G0W0@ωB97X-D3(BJ)//ωB97X-D3(BJ) run on gaseous GeMe3(OAc), name: (acetato)trimethylgermane finished: binding energy of occupied level 13 (counted from the highest, with levels of like energy grouped) = 15.8 eV, binding energy of occupied level 14 (counted from the highest, with levels of like energy grouped) = 16.0 eV, binding energy of occupied level 15 (counted from the highest, with levels of like energy grouped) = 16.5 eV, binding energy of occupied level 16 (counted from the highest, with levels of like energy grouped) = 19.0 eV
G0W0@ωB97X-D3(BJ)//ωB97X-D3(BJ) run on gaseous P(CF3), name: (trifluoromethyl)phosphorus (remark: not checked against measurements) finished: binding energy of occupied level 13 (counted from the highest, with levels of like energy grouped) = 24.0 eV, binding energy of occupied level 14 (counted from the highest, with levels of like energy grouped) = 38.3 eV, binding energy of occupied level 15 (counted from the highest, with levels of like energy grouped) = 40.9 eV
G0W0@ωB97X-D3(BJ)//ωB97X-D3(BJ) run on gaseous SiH2(nBu), name: butyldihydridosilicon (remark: not checked against measurements) finished: binding energy of occupied level 13 (counted from the highest, with levels of like energy grouped) = 19.5 eV, binding energy of occupied level 14 (counted from the highest, with levels of like energy grouped) = 20.9 eV, binding energy of occupied level 15 (counted from the highest, with levels of like energy grouped) = 23.4 eV, binding energy of occupied level 16 (counted from the highest, with levels of like energy grouped) = 25.4 eV
G0W0@ωB97X-D3(BJ)//ωB97X-D3(BJ) run on gaseous Rh(Me-amd)(C2H4)2, name: (N,N'-dimethylacetamidinato)bis(ethylene)rhodium (remark: not checked against measurements) finished: binding energy of occupied level 13 (counted from the highest, with levels of like energy grouped) = 13.9 eV, binding energy of occupied level 14 (counted from the highest, with levels of like energy grouped) = 14.3 eV, binding energy of occupied level 15 (counted from the highest, with levels of like energy grouped) = 14.4 eV, binding energy of occupied level 16 (counted from the highest, with levels of like energy grouped) = 14.6 eV, binding energy of occupied level 17 (counted from the highest, with levels of like energy grouped) = 15.1 eV, binding energy of occupied level 18 (counted from the highest, with levels of like energy grouped) = 15.6 eV